Computed values

amorphous InGaZnO4 with a low mass density of 5.53 g cm⁻³, O atom (bonded to 2 In and 1 Ga; 3.81 Å from the defect) at an O vacancy holding two H (charge +2; as one H on metal and a hydroxyl; the missing O was bonded to 2 In, 1 Ga and 1 Zn; nearest metals Ga at 1.7 Å, Zn at 2.0 Å, In at 2.6 Å, In at 2.9 Å and Ga at 3.1 Å) by DFT-r2SCAN (remark: not checked against measurements; a learned potential made the glass; without the cell's charged background, about 0.2 eV higher per unit of positive charge; with the core hole its sign may differ) → initial-state O 1s binding-energy shift (relative to its element's mean in the defect-free film) 0.14 eV, initial-state O 1s binding-energy shift (relative to the same atom without the defect) 0.31 eV